Simulation summary

When an N dangling bond back-bonded to two Si with H added, near the interface of Si3N4 with the polar faces of Al0.25Ga0.75N (5.3 Å on the a-Si3N4 side of interface 1, Al0.25Ga0.75N(0001) metal face) is calculated with DFT-r2SCAN (remark: one site in one model; a lower structure may be missing; not checked against measurements), the E_bind(H) referenced to H interstitial 5.7 Å deep in a-Si3N4, E_F = (E_V + E_C)/2 of Al0.25Ga0.75N, positive for binding is 1.95 eV.